{"compound": "atomic N adsorbed on bare diamond(100), with symmetric dimers (2×1)", "system": "at an adsorbate coverage of 0.99 per square nanometre", "method": "HSE06-D3//r2SCAN+rVV10", "remark": "the same calculation in r2SCAN+rVV10 missed its lab check", "E_ad (negative values indicate attraction to the surface) [eV]": -4.02, "adsorption energy E_ads, with ½ E(N2) as the adsorbate reference [eV]": 0.89}